We ran HISS on In6N5As (P31m, no. 157) and found that its calculated direct band gap is 0.910 eV.
We ran HSE03+SOC on Cs2KRbTe2 (P-4m2, no. 115) and found that its calculated direct band gap is 2.239 eV, its isotropic shear modulus μ (Hill approximation) is 4.51 GPa, its Hill Young's modulus E_H is 11.95 GPa, its elastic modulus C11 is 17.21 GPa, its elastic modulus C12 is 9.50 GPa and its elastic modulus C13 is 7.55 GPa.
We ran evGW@r2SCAN on InGaS2Se (Cmc21, no. 36) (-2.25% uniaxial strain parallel to [010]) and found that its calculated direct band gap is 2.836 eV.
When CdGaAlSSe3 (P1, no. 1) ((001) plane strained biaxially by +1%) is calculated with r2SCAN+D3(BJ), the calculated direct band gap is 2.441 eV.
When RbLi2BiBr3Cl3 (P1) (-0.5% biaxial strain in the (100) plane) is calculated with GW (G₀W₀@r2SCAN), the calculated direct band gap is 5.785 eV.
We ran MVS on Y2SSe2 (Immm) (+3% biaxial strain in the (100) plane, other dimensions held) and found that its calculated direct band gap is 2.243 eV.
We ran DFT-PBEsol on K2CdSnS4 (I-4, no. 82) (under an applied pressure of 2 GPa) and found that its calculated direct band gap is 1.778 eV.
We ran HSE12s on wolframite InTaO4 (P2/c) (+1% biaxial strain in the (001) plane, other dimensions held) and found that its calculated direct band gap is 5.839 eV, its strain-induced change in total energy is 3.299 meV/atom and its mean in-plane stress σ_∥ (positive = tensile) is 4.329 GPa.